DFT results

r2SCAN predicts that a nearest-neighbor Zn_Al–C_O pair in alpha-Al2O3 (charge +2, C1 symmetry, atom: the defect's C, with 2 O, 1 Zn and 1 Al as neighbours) has an on-site force constant (stiffest axis, with all other atoms held) of 33.6 eV/Å², an on-site force constant (middle axis, with all other atoms held) of 25.0 eV/Å² and an on-site force constant (softest axis, with all other atoms held) of 14.0 eV/Å².
r2SCAN gives P on Si's site next to Sn on Si's site in alpha-quartz SiO2 [P3221] (charge 0, C1 symmetry, atom: the defect's P, with 4 O as neighbours) an on-site force constant (stiffest axis, with all other atoms held) of 75.4 eV/Å², an on-site force constant (middle axis, with all other atoms held) of 61.8 eV/Å² and an on-site force constant (softest axis, with all other atoms held) of 59.1 eV/Å².
r2SCAN predicts that a nearest-neighbor V_Zn–N_Se pair in ZnSe (charge -2, C3v symmetry, atom: the defect's N, with 3 Zn as neighbours) has an on-site force constant (stiffest axis, with all other atoms held) of 14.7 eV/Å², an on-site force constant (middle axis, with all other atoms held) of 14.7 eV/Å² and an on-site force constant (softest axis, with all other atoms held) of 4.57 eV/Å².
r2SCAN predicts that a nearest-neighbor C_Ge–Bi_Ge pair in Ge (at the measured lattice, charge -1, C3v symmetry, atom: the defect's C, with 3 Ge and 1 Bi as neighbours) (remark: the structure may be metastable in r2SCAN; may depend on the cell's size and k-points) has an on-site force constant (stiffest axis, with all other atoms held) of 14.2 eV/Å², an on-site force constant (middle axis, with all other atoms held) of 14.1 eV/Å² and an on-site force constant (softest axis, with all other atoms held) of 2.60 eV/Å².
r2SCAN gives a nearest-neighbor Mg_In–Be_In pair in InP (charge 0, Cs symmetry, atom: the defect's Mg, with 3 P as neighbours) (remark: the defect has a further local mode, which wasn't calculated; further local modes may be missing) an on-site force constant (stiffest axis, with all other atoms held) of 8.62 eV/Å², an on-site force constant (middle axis, with all other atoms held) of 7.60 eV/Å² and an on-site force constant (softest axis, with all other atoms held) of 1.64 eV/Å².
r2SCAN predicts that a nearest-neighbor N_i–Y_Al pair in AlN (charge -1, Cs symmetry, atom: the defect's N, with 1 N, 2 Al and 1 Y as neighbours) has an on-site force constant (stiffest axis, with all other atoms held) of 45.0 eV/Å², an on-site force constant (middle axis, with all other atoms held) of 17.1 eV/Å² and an on-site force constant (softest axis, with all other atoms held) of 12.7 eV/Å².
r2SCAN predicts that a nearest-neighbor C_O–Be_Ga pair in beta-Ga2O3 (charge +1, at a 4-fold site of Ga, 4-fold site of Ga and a 3-fold site of O, C1 symmetry, atom: the defect's C, with 1 O, 1 Be and 1 Ga as neighbours) has an on-site force constant (stiffest axis, with all other atoms held) of 55.2 eV/Å², an on-site force constant (middle axis, with all other atoms held) of 27.5 eV/Å² and an on-site force constant (softest axis, with all other atoms held) of 9.62 eV/Å².
r2SCAN gives a nearest-neighbor F_O–Al_Si pair in sinoite (Si2N2O) (charge 0, C1 symmetry, atom: the defect's Al, with 3 N and 1 F as neighbours) an on-site force constant (stiffest axis, with all other atoms held) of 33.9 eV/Å², an on-site force constant (middle axis, with all other atoms held) of 31.2 eV/Å² and an on-site force constant (softest axis, with all other atoms held) of 15.9 eV/Å².
r2SCAN predicts that a nearest-neighbor O_C–C_Si pair in 4H-SiC (4H polytype, charge +1, Cs symmetry, atom: the defect's C, with 3 C as neighbours) has an on-site force constant (stiffest axis, with all other atoms held) of 27.0 eV/Å², an on-site force constant (middle axis, with all other atoms held) of 26.6 eV/Å² and an on-site force constant (softest axis, with all other atoms held) of 9.79 eV/Å².
r2SCAN gives a nearest-neighbor O_Se–O_Se pair in 2H-WSe2 [P63/mmc, No. 194] (2H polytype, at the measured lattice, charge 0, D3h symmetry, atom: one of the defect's two O, with 3 W and 1 O as neighbours) an on-site force constant (stiffest axis, with all other atoms held) of 19.9 eV/Å², an on-site force constant (middle axis, with all other atoms held) of 12.5 eV/Å² and an on-site force constant (softest axis, with all other atoms held) of 12.4 eV/Å².
r2SCAN predicts that Ge on C's site next to O on C's site in C [Fd-3m] (charge -2, Cs symmetry, atom: the defect's O, with 1 C and 1 Ge as neighbours) has an on-site force constant (stiffest axis, with all other atoms held) of 104.9 eV/Å², an on-site force constant (middle axis, with all other atoms held) of 28.6 eV/Å² and an on-site force constant (softest axis, with all other atoms held) of 6.17 eV/Å².
r2SCAN predicts that B on N's site in BN [F-43m] (charge +4, C3v symmetry, atom: the defect's B, with 3 N and 3 B as neighbours) has an on-site force constant (stiffest axis, with all other atoms held) of 20.1 eV/Å², an on-site force constant (middle axis, with all other atoms held) of 19.9 eV/Å² and an on-site force constant (softest axis, with all other atoms held) of 17.6 eV/Å².
r2SCAN gives a nearest-neighbor N_O–Mg_In pair in bixbyite In2O3 (charge +1, C1 symmetry, atom: the defect's Mg, with 5 O and 1 N as neighbours) an on-site force constant (stiffest axis, with all other atoms held) of 12.6 eV/Å², an on-site force constant (middle axis, with all other atoms held) of 10.5 eV/Å² and an on-site force constant (softest axis, with all other atoms held) of 7.73 eV/Å².
r2SCAN predicts that Nb on Hf's site next to Si on Hf's site in monoclinic HfO2 [P21/c] (charge 0, C1 symmetry, atom: the defect's Si, with 4 O as neighbours) has an on-site force constant (stiffest axis, with all other atoms held) of 40.1 eV/Å², an on-site force constant (middle axis, with all other atoms held) of 37.0 eV/Å² and an on-site force constant (softest axis, with all other atoms held) of 26.5 eV/Å².
r2SCAN gives a nearest-neighbor Si_Ga–Cu_Ga pair in GaAs (charge -1, Cs symmetry, atom: the defect's Si, with 4 As as neighbours) an on-site force constant (stiffest axis, with all other atoms held) of 12.6 eV/Å², an on-site force constant (middle axis, with all other atoms held) of 11.4 eV/Å² and an on-site force constant (softest axis, with all other atoms held) of 11.3 eV/Å².
r2SCAN gives P_Si in ZrSiO4 [I41/amd, No. 141] (charge +1, D2d symmetry, atom: the defect's P, with 4 O as neighbours) an on-site force constant (stiffest axis, with all other atoms held) of 73.8 eV/Å², an on-site force constant (middle axis, with all other atoms held) of 56.6 eV/Å² and an on-site force constant (softest axis, with all other atoms held) of 56.5 eV/Å².